Compound & Space group & Case & Method & Remark & Electron work function [eV] \\
\hline
(110)-oriented Mo1 Ni1 Ti4 surface & #123 & 4.4 Å film & WC & - & 3.8 \\
La3Ir2PtSn3 & P-62m & (10-10) surface, 6.5 Å film & HSE12s & - & 2.5 \\
(0001)-oriented Al4 Cu1 surface & #166 & 11.1 Å film & r2SCAN meta-GGA & - & 3.9 \\
In3AsSb2 & C2/m & (010) surface, 8.9 Å film & r2SCAN meta-GGA & - & 4.3 \\
Ag5In2Sn2 & P-1 & (010) surface, 10.2 Å film & HSE06 hybrid DFT & - & 4.1 \\
Mg4In3Ga & P4/mmm & (110) surface, 4.5 Å film & HSE12 & doubtful & 3.8 \\
(110)-oriented Al2 La1 Sc1 surface & #123 & 10.0 Å film & r2SCAN meta-GGA & - & 2.9 \\
Ge1 S2 Sc3 & - & thin film exposing the (001) face, about 11 Å thick ({110} on the underlying cubic axes) & TM & - & 2.8 \\
Ag1 Au1 Sc1 & - & thin film exposing the (110) face, about 7 Å thick & r2SCAN meta-GGA & - & 4.1 \\
(100)-oriented Ge2 Ni2 Zr1 surface & #129 & 7.6 Å film & DFT-LDA & - & 4.4 \\
(100)-oriented Cu1 Np1 O1 P1 surface & #129 & 5.6 Å film & optPBE-vdW & - & 4.1 \\
(101̄0)-oriented Mn1 Ni3 Zn2 surface & #164 & 3.5 Å film & HSE12 & - & 3.9 \\
(010)-oriented Hf1 Nb2 P1 surface & #63 & 14.7 Å film & r2SCAN meta-GGA & - & 3.8 \\
Nb8In & I4/mmm & (110) surface, 20.8 Å film & HSE06 hybrid DFT & - & 4.5 \\
(101)-oriented C1 Co4 Ga2 Mn2 surface & #139 & 8.4 Å film & HSE06 hybrid DFT & doubtful & 4.5 \\
Cr3 W1 & - & thin film exposing the (110) face, about 8 Å thick, with Mo for the outermost Cr & r2SCAN meta-GGA & - & 5.0 \\
(110)-oriented Al1 Mo1 Rh2 surface & #123 & 7.9 Å film & HSE06 hybrid DFT & - & 4.7 \\
YSc2Pd4Zn & R-3m & (11-20) surface, 9.1 Å film & r2SCAN meta-GGA & - & 3.5 \\
S8 Ta1 Zr3 & #166 & atomically thin sheet, 2 layers & BEEF-vdW & - & 5.6 \\
(112̄0)-oriented Ag1 Cu3 Ti2 surface & #156 & 5.4 Å film & r2SCAN meta-GGA & - & 3.6 \\
(001)-oriented As1 Ge1 Y2 surface & #63 & 7.9 Å film & r2SCAN meta-GGA & - & 3.3 \\
Ge1 Ni2 Y1 & - & thin film exposing the (101̄0) face, about 10 Å thick (on the ordered crystal's own axes), with Pt for the outermost Ni & HSE06 hybrid DFT & - & 3.6 \\
(110)-oriented Fe1 Ru1 Sn1 Zr1 surface & #216 & 8.9 Å film & r2SCAN+rVV10 & - & 4.2 \\
(110)-oriented In1 Se4 Sn3 surface & #123 & 8.9 Å film & HSE06 hybrid DFT & - & 4.2 \\